Calculated properties

cubic yttrium oxide (space group Ia-3, #206), N substitutional on O next to a N substitutional on O, charge +2, spin 1, about C2 symmetry, nucleus: O with 4 Y at 2.22 to 2.35 Å, 3.03 Å from the atom with the most spin, mean of 2 alike by DD-PBE0 on HSE06 geometries (remark: the sign means little, as η is near 1) -> quadrupole coupling eQVzz/h of ¹⁷O 0.50 MHz
rutile (titanium dioxide), Co substitutional on Ti, charge +1, spin 1, about C1 symmetry, nucleus: O with 3 Ti at 1.93 to 1.99 Å, 2.83 Å from the atom with the most spin, mean of 2 alike by r²SCAN on HSE06 geometries (remark: this charge is never the stable one) -> quadrupole coupling eQVzz/h of ¹⁷O 1.32 MHz, net spin on the atom (in its Voronoi cell) 0.019 electrons
HfZrO4 (space group Pc), Y on Hf's site next to a vacancy of O, polar orthorhombic phase, Hf and Zr in alternate (001) planes, charge 0, spin 1/2, on the O site with 2 Hf and 1 Zr at a mean 2.11 Å, about C1 symmetry, nucleus: O with 2 Zr at 2.08 to 2.19 Å, 1 Hf at 2.10 Å and 1 Y at 3.02 Å, 4.75 Å from the atom with the most spin by r²SCAN on HSE06 geometries -> quadrupole coupling eQVzz/h of ¹⁷O -1.32 MHz, net spin on the atom (in its Voronoi cell) 0.039 electrons
alpha-alumina (space group R-3c, #167), interstitial Ru, charge +1, spin 1/2, about Ci symmetry, nucleus: O with 4 Al at 1.89 to 2.13 Å and 1 Ru at 2.08 Å, 2.08 Å from the atom with the most spin, mean of 4 alike by PBEsol on HSE06 geometries (remark: the sign means little, as η is near 1) -> quadrupole coupling eQVzz/h of ¹⁷O 2.24 MHz
monoclinic zirconia (space group P2₁/c, #14), N substitutional on O next to a Ga substitutional on Zr, charge +3, spin 1/2, on the O site with 3 Zr at a mean 2.09 Å, about C1 symmetry, nucleus: O with 1 Ga at 1.91 Å and 3 Zr at 2.21 to 2.29 Å, 2.72 Å from the atom with the most spin by r²SCAN on HSE06 geometries -> quadrupole coupling eQVzz/h of ¹⁷O -2.13 MHz, net spin on the atom (in its Voronoi cell) 0.015 electrons
monoclinic HfO2 (space group P21/c), Zr on Hf's site next to interstitial H, charge 0, spin 1/2, about C1 symmetry, nucleus: O with 3 Hf at 2.13 to 2.26 Å and 1 Zr at 2.17 Å, 2.17 Å from the atom with the most spin by r²SCAN on HSE06 geometries (remark: this charge is never the stable one; the sign means little, as η is near 1) -> quadrupole coupling eQVzz/h of ¹⁷O 0.48 MHz
monoclinic gallium oxide, Fe substitutional on Ga, charge -1, spin 2, on the Ga site with 6 O at a mean 2.00 Å, about Cs symmetry, nucleus: O with 2 Ga at 1.81 Å and 1 Fe at 2.01 Å, 2.01 Å from the atom with the most spin by r²SCAN on HSE06 geometries -> quadrupole coupling eQVzz/h of ¹⁷O 5.77 MHz, net spin on the atom (in its Voronoi cell) 0.071 electrons
2H-aluminum nitride, O substitutional on N next to an O substitutional on N, charge -1, spin 1/2, about C1 symmetry, nucleus: O with 3 Al at 1.80 to 1.91 Å, part of the defect, 1.91 Å from the atom with the most spin by r²SCAN on HSE06 geometries (remark: this charge is never the stable one) -> quadrupole coupling eQVzz/h of ¹⁷O 2.83 MHz, net spin on the atom (in its Voronoi cell) 0.023 electrons
magnesium oxide (space group Fm-3m, #225), Na substitutional on Mg next to a N substitutional on O, charge +1, spin 1/2, about Cs symmetry, nucleus: O with 6 Mg at 2.09 to 2.15 Å, 2.71 Å from the atom with the most spin, mean of 2 alike by HSE06 hybrid DFT (remark: this charge is never the stable one; the sign means little, as η is near 1) -> quadrupole coupling eQVzz/h of ¹⁷O -0.79 MHz, field-gradient asymmetry η 0.98
rutile germanium dioxide, Pt substitutional on Ge, charge +1, spin 1/2, about D2h symmetry, nucleus: O with 3 Ge at 1.88 to 1.90 Å, 3.92 Å from the atom with the most spin, mean of 8 alike by r²SCAN on HSE06 geometries -> quadrupole coupling eQVzz/h of ¹⁷O 7.78 MHz, net spin on the atom (in its Voronoi cell) 0.006 electrons
α-quartz silica, Zr substitutional on Si next to a C substitutional on Si, charge +1, spin 1/2, about C1 symmetry, nucleus: O with 1 C at 1.30 Å and 1 Si at 1.69 Å, 2.74 Å from the atom with the most spin by r²SCAN on HSE06 geometries -> quadrupole coupling eQVzz/h of ¹⁷O -8.75 MHz, net spin on the atom (in its Voronoi cell) 0.015 electrons
HfSiO4 (space group I41/amd), Ni on Hf's site, charge -1, spin 3/2, about Cs symmetry, nucleus: O with 1 Si at 1.62 Å and 1 Hf at 2.09 Å, 2.35 Å from the atom with the most spin by r²SCAN on HSE06 geometries -> quadrupole coupling eQVzz/h of ¹⁷O 3.51 MHz, net spin on the atom (in its Voronoi cell) 0.136 electrons
cassiterite (tin dioxide), Sb substitutional on Sn next to an In substitutional on Sn, charge +1, spin 1/2, about Cs symmetry, nucleus: O with 2 Sn at 2.15 to 2.17 Å and 1 In at 2.28 Å, with the most spin by r²SCAN on HSE06 geometries -> quadrupole coupling eQVzz/h of ¹⁷O -7.95 MHz, net spin on the atom (in its Voronoi cell) 0.645 electrons